formula; functional; remark; result
reaction TaH(Cp)* → TaH* + (Cp)* on Si-terminated TaSi2(10-12); harmonic transition-state theory on r²SCAN+rVV10//rev-vdW-DF2; the same calculation in rev-vdW-DF2 missed its lab check on barriers; "log10 of the forward rate constant in s⁻¹ (200 °C) -20.1; log10 of the forward rate constant in s⁻¹ (300 °C) -14.3; log10 of the forward rate constant in s⁻¹ (400 °C) -10.2"
elementary step C2H5* → CH3CH* + H* on the N-terminated (10-11) surface of ε-phase TaN; harmonic transition-state theory on r²SCAN+rVV10//rev-vdW-DF2; the same calculation in rev-vdW-DF2 missed its lab check on barriers; "log10 of the forward rate constant in s⁻¹ (200 °C) 5.5; log10 of the forward rate constant in s⁻¹ (300 °C) 6.9; log10 of the forward rate constant in s⁻¹ (400 °C) 7.9; log10 of the backward rate constant in s⁻¹ (300 °C, per site at unit coverages) 1.3"